Computed values

r2SCAN+rVV10 predicts that the reaction Hf(NMe2)4 → C8H23HfN4* + H* (by C-H scission; Hf(NMe2)4 = tetrakis(dimethylamido)hafnium) at a full inhibitor layer of C6H6 (bound by C6H6 → C6H5* + ½ H2; 2.7 per nm²), less one molecule per cell, on clean W(110) (1.48 nm² of surface per supercell) has a q_Bader of the reacting W atom at the transition state of 0.19 e, a q_Bader of the reacting C atom at the transition state of 0.11 e and a q_Bader of the reacting H atom at the transition state of -0.10 e.